Simulation summary

We ran MACE-MPA-0 (machine-learned potential) on Hg3S2Te [I4/mmm, no. 139] and found that its volume per atom is 24.6 Å³ per atom.